First-principles data

K2Ti2O3Se2 (C2/m) was studied in r²SCAN, where its theoretical least direct gap equals 1.77 eV.
Within HSE, BaV2(P2O7)2 (P-1) is found to have a theoretical least direct gap of 3.29 eV.
Ir$_{3}$Si$_{5}$ (P2$_{1}$/c) was studied in HSE, where its theoretical least direct gap equals 1.52 eV and its theoretical band gap with spin-orbit coupling equals 1.44 eV. When it is measured, the band gap is 1.2 eV (monoclinic, 300 K).
neodymium disulfide (P2$_{1}$/c) was studied in HSE (remark: 4f levels left out), where its theoretical least direct gap equals 1.74 eV.
Sr$_{3}$Ge$_{2}$P$_{4}$ (P2$_{1}$/c) was studied in HSE, where its theoretical least direct gap equals 1.56 eV and its theoretical band gap with spin-orbit coupling equals 1.50 eV.
Na2ReF7 (C2/c) was studied in HSE, where its theoretical least direct gap equals 3.73 eV.
Within r²SCAN+rVV10, Cs$_{6}$Si$_{2}$OS$_{6}$ (P2$_{1}$/c) is found to have a theoretical least direct gap of 3.56 eV.
Within HSE, hafnium oxysulfide (P4/nmm) is found to have a theoretical least direct gap of 1.99 eV, a theoretical band gap with spin-orbit coupling of 1.87 eV and a theoretical least direct gap with spin-orbit coupling of 1.87 eV.
RbTlMgCl4 (P21/m) was studied in HSE, where its theoretical least direct gap equals 4.85 eV, its theoretical band gap with spin-orbit coupling equals 4.55 eV and its theoretical least direct gap with spin-orbit coupling equals 4.55 eV.
Within r²SCAN, Rb$_{2}$LaSmO$_{4}$ (P2/m) (remark: 4f levels left out) is found to have a theoretical least direct gap of 3.70 eV.
Within HSE, Sr2ZnAsP (Cmc21) is found to have a theoretical least direct gap of 1.46 eV and a theoretical band gap with spin-orbit coupling of 1.44 eV.
Within HSE, Rb$_{2}$VCl$_{4}$ (I4/mmm) is found to have a theoretical least direct gap of 4.05 eV.
Cu$_{3}$PTe$_{4}$ (Pmn2$_{1}$) was studied in HSE, where its theoretical least direct gap equals 0.38 eV and its theoretical band gap with spin-orbit coupling equals 0.00 eV.
MgMn$_{4}$S$_{8}$ (R$\bar{3}$m) was studied in HSE, where its theoretical least direct gap equals 1.24 eV.
thallium hexafluorogermanate (P$\bar{3}$m1) was studied in HSE, where its theoretical least direct gap equals 6.05 eV, its theoretical band gap with spin-orbit coupling equals 5.80 eV and its theoretical least direct gap with spin-orbit coupling equals 5.83 eV.
Within HSE, Sr3CaSn4O12 (Pm) is found to have a theoretical least direct gap of 3.75 eV, a theoretical band gap with spin-orbit coupling of 3.68 eV and a theoretical least direct gap with spin-orbit coupling of 3.75 eV.
TlEu(CO3)2 (C2/c) was studied in HSE, where its theoretical least direct gap equals 2.23 eV.
Within HSE, Cs2LiIn3F12 (R-3m) is found to have a theoretical least direct gap of 6.59 eV and a theoretical band gap with spin-orbit coupling of 6.55 eV.
Within HSE, YbP$_{2}$N$_{4}$ (Cc) is found to have a theoretical least direct gap of 2.96 eV, a theoretical band gap with spin-orbit coupling of 2.34 eV and a theoretical least direct gap with spin-orbit coupling of 2.35 eV.
Within HSE, Rb$_{3}$HoTm$_{2}$S$_{6}$ (C2/m) (remark: 4f levels left out) is found to have a theoretical least direct gap of 3.68 eV.
Within HSE, C$_{22}$H$_{38}$O$_{6}$ (P1) is found to have a theoretical least direct gap of 5.48 eV and a theoretical band gap with spin-orbit coupling of 5.26 eV.
Within HSE, LiNpS$_{2}$ (I4$_{1}$/amd) is found to have a theoretical least direct gap of 0.98 eV.
CsTlPb$_{2}$Cl$_{6}$ (Amm2) was studied in HSE, where its theoretical least direct gap equals 3.21 eV, its theoretical band gap with spin-orbit coupling equals 2.17 eV and its theoretical least direct gap with spin-orbit coupling equals 2.17 eV.
CaYCuSe$_{3}$ (P2$_{1}$/m) was studied in HSE, where its theoretical least direct gap equals 1.44 eV and its theoretical band gap with spin-orbit coupling equals 1.43 eV.
K$_{5}$Bi$_{2}$F$_{12}$ (C2/m) was studied in HSE, where its theoretical least direct gap equals 0.20 eV.
Within HSE, Cs$_{2}$EuI$_{2}$Cl$_{2}$ (I4/mmm) is found to have a theoretical least direct gap of 3.39 eV and a theoretical band gap with spin-orbit coupling of 3.07 eV.
PbCrIO$_{6}$ (P312) was studied in HSE, where its theoretical least direct gap equals 3.35 eV and its theoretical band gap with spin-orbit coupling equals 3.19 eV.
Li4PbNiO6 (C2) was studied in HSE, where its theoretical least direct gap equals 3.26 eV and its theoretical band gap with spin-orbit coupling equals 2.91 eV.
BaLaON (Pmc21) was studied in HSE, where its theoretical least direct gap equals 2.30 eV and its theoretical band gap with spin-orbit coupling equals 1.74 eV.
TbEr(PO4)2 (I-4m2) was studied in r²SCAN (remark: 4f levels left out), where its theoretical least direct gap equals 6.88 eV.
BaAcAlS4 (P21/m) was studied in HSE, where its theoretical least direct gap equals 3.05 eV, its theoretical band gap with spin-orbit coupling equals 2.85 eV and its theoretical least direct gap with spin-orbit coupling equals 3.05 eV.
NaPuW$_{2}$O$_{8}$ (I$\bar{4}$) was studied in r²SCAN+U, where its theoretical least direct gap equals 1.73 eV and its theoretical band gap with spin-orbit coupling equals 1.54 eV.